Computed values

Ca substituting for Mo in 2H-MoSe2 in P63/mmc (12.5% Ca) was studied in rVV10, where its largest atomic spin magnetic moment equals 0.423 Bohr magnetons.

Within PBEsol, Fe₃PtNi₃ in I4mm, No. 107 (remark: doubtful: it relaxed to a cell whose proportions differ from the given one's by over 8%) is found to have a mean density of states in a window of roughly ±0.2 eV centred on E_F of 1.074 states/eV per atom, a DOS spin polarization near E_F of -58.12 %, an isotropic shear modulus μ (Hill approximation) of 76.08 GPa, a Young's modulus (Voigt–Reuss–Hill average) of 204.7 GPa, a stiffness matrix element C11 of 383.8 GPa and a stiffness matrix element C12 of 96.47 GPa.

Within BEEF-vdW, a neutral Nb vacancy (next to 3 C and 3 N) in HfNbCN in P3m1 (32-atom cell, from the pure elements) (remark: doubtful: it includes the strain energy of another functional's geometry) is found to have an E_form of 4.12 eV.

Within GAM, the (100) surface of ZrInTe in I4/mmm (8.0 Å film) is found to have a calculated band gap E_g of 0.00 eV.

Within PET-OMat-S (machine-learned potential), Ni₁₂Sn₃Bi in P4/mmm, No. 123 is found to have an E_form of -0.10 eV atom⁻¹.

Hf₃CP in Cmcm, No. 63 was studied in HSE06, where its mean density of states in a window of roughly ±0.4 eV centred on E_F equals 0.289 states/eV per atom.

A Nb substitutional on Ta (Nb_Ta) in TaFeCo₄ in F4̄3m, No. 216 (site fraction 1/4) was studied in PBEsol+DMFT, where its largest persistent d-electron local moment in the paramagnet equals 2.465 Bohr magnetons and its maximum instantaneous local moment of a d shell equals 2.714 Bohr magnetons.

The (100) face of YNbSn in P4/nmm, No. 129 (8.3 Å slab) was studied in HISS (remark: doubtful), where its mean density of states in a window of roughly ±0.2 eV centred on E_F equals 0.389 states/eV per atom.

Within r2SCAN+SOC, a neutral Mo-on-Zr antisite defect (Mo_Zr) in Zr₂Mo₃Si₄ in P2₁/c, No. 14 (36-site supercell, all Δμ = 0 relative to the elemental phases) (remark: doubtful: it includes the strain energy of another functional's geometry) is found to have an E_form of 2.48 eV.

YFe2GeP in I4mm was studied in HSE06, where its mean density of states in a window of roughly ±0.4 eV centred on E_F equals 0.362 states/eV per atom.

Within HSE06, Al4As3Sb in I-42m is found to have a calculated widest DOS gap near the Fermi level E_F of 1.792 eV and a calculated occupied-unoccupied gap of 1.792 eV.

A Ni substitutional on Co (Ni_Co) in W₂IrCo in P4/mmm, No. 123 (site fraction 1/8) was studied in HSE06, where its mean density of states in a window of roughly ±0.4 eV centred on E_F equals 0.364 states/eV per atom.

Within HSE06, Rb₂Li₂ZnCdSe₄ in C222, No. 21 is found to have an E_form of -1.19 eV atom⁻¹.

Within r2SCAN, the (112̄0) face of PdNiCu₂ in R3̄m, No. 166 (5.2 Å slab) is found to have a net magnetization of 0.15 μB/atom.

Within r2SCAN, the (100) face of Cu₅Zn₂Al in I4/mmm, No. 139 (9.3 Å slab) is found to have a mean NN distance of 2.520 Å, a z_max − z_min of the slab's atomic positions of 7.662 Å and a closest atom–atom distance of 2.493 Å.

Within PET-OMAD-S (machine-learned potential), Pt₂TeSe₃ in Pmc2₁, No. 26 is found to have an E_form of -0.36 eV atom⁻¹.

Within LAK, Fe₃O₄ in I4₁/amd, No. 141 is found to have a mean density of states in a window of roughly ±0.4 eV centred on E_F of 0.468 states/eV per atom, a DOS spin polarization near E_F of -100 % and a largest atomic spin magnetic moment of 4.057 Bohr magnetons. In the lab, Fe3O4 (Fd-3m) shows an ordered moment of 3.82 μB (for Fe, A site, polarized neutron diffraction).

Within r2SCAN+D3(BJ), TaW2S6 in Cm is found to have a mean density of states in a window of roughly ±0.4 eV centred on E_F of 0.265 states/eV per atom.

Within HSE06, a Fe substitutional on Ru (Fe_Ru) in BaRuO₃ in P6₃mc, No. 186 (doped with 16.7% iron) (remark: doubtful: the cells may be in different spin or electronic states, so their differences needn't come from the stated change) is found to have a mean density of states in a window of roughly ±0.4 eV centred on E_F of 0.009 states/eV per atom.

YScIn2N4 in Cmmm was studied in r2SCAN, where its a-axis lattice constant equals 6.617 Å, its b equals 9.390 Å and its cell parameter along the c axis equals 3.308 Å.

CdSn₇O₈ in Amm2, No. 38 was studied in LDA, where its calculated occupied-unoccupied gap equals 0.000 eV.

A P substitutional on N (P_N) in La₃NTe₃ in C2/m, No. 12 (site fraction 1/4) was studied in r2SCAN, where its a-axis lattice constant equals 8.894 Å, its b equals 13.33 Å, its cell parameter along the c axis equals 8.003 Å, its average distance from the dopant site to its 4 nearest neighbors equals 2.704 Å and its volume change per atom equals 3.515 %.

Within HISS, the (110) surface of IrNi3CuAl5 in P4mm (8.2 Å film) is found to have a calculated band gap E_g of 0.00 eV.

Within r2SCAN, a Si substitutional on Ga (Si_Ga) (site 3 of 8) in Ga₈Se₅S₃ in P3m1, No. 156 (doped with 4.17% silicon) (remark: doubtful) is found to have a net magnetic moment of the simulation cell (spin only) of 0.001 Bohr magnetons and a largest atomic spin magnetic moment of 0.000 Bohr magnetons.

Si substituting for Al (next to 3 Al, 3 Co, 3 Cu and 2 Ir) in IrCo2Cu2Al5 in C2/m (1 in 15) was studied in SevenNet-l3i5 (machine-learned potential), where its substitution energy E_sub equals -0.04 eV.

Within r2SCAN+rVV10, an ultrathin sheet of Sn₃O₄ in P2₁/c, No. 14 (number of layers: 2) is found to have a directionally averaged hole effective mass (harmonic mean) of 0.762 m0.

Within MACE-MPA-0 (machine-learned potential), Ti₆Pb₂O in P3̄m1, No. 164 is found to have an isotropic shear modulus μ (Hill approximation) of 45.49 GPa, a Young's modulus (Voigt–Reuss–Hill average) of 121.4 GPa, a stiffness matrix element C11 of 185.8 GPa, a stiffness matrix element C12 of 98.78 GPa, a stiffness matrix element C13 of 81.83 GPa and a stiffness matrix element C33 of 205.1 GPa.

W₅Ir₄Ni in P4/mmm, No. 123 was studied in r2SCAN, where its mean density of states in a window of roughly ±0.2 eV centred on E_F equals 0.519 states/eV per atom.

Within PBEsol, a Fe substitutional on Mn (Fe_Mn) in Cd₂MnHgTe₄ in Pmm2, No. 25 (site fraction 1/4) is found to have a net magnetic moment of the simulation cell (spin only) of 1 Bohr magnetons and a largest atomic spin magnetic moment of 4.200 Bohr magnetons.

An Ir substitutional on Mg (Ir_Mg) in Mg₂SiO₄ in Fd3̄m, No. 227 (site fraction 1/8) was studied in r2SCAN, where its a-axis lattice constant equals 8.133 Å, its average distance from the dopant site to its 6 nearest neighbors equals 2.170 Å and its volume change per atom equals 2.607 %.

Within PBEsol, the (10-10) surface of Rb2LiTiCl6 in P-3m1 (6.0 Å film) is found to have a net magnetization of 0.10 μB/atom.

Within PET-OMAD-S (machine-learned potential), Y2Cu4AlGa3 in Amm2 is found to have a S-wave velocity of the polycrystalline material of 2.207 km/s and a Debye temperature from elastic constants of 289.1 K.